Computed values

compound, space group, case, method, E_surf [J m⁻²]
Pt3SnBi5, P31m, (0001) surface, PBEsol, 0.31
Mg4Sb2O9, "P-1, #2", (011)-oriented surface, r²SCAN, 1.08
BaPd3Zn2, "P6/mmm, #191", (10-10)-oriented surface, r²SCAN, 1.13
HfZr2Ge2, "P4/mbm, #127", (100)-oriented surface, r2SCAN+rVV10, 2.19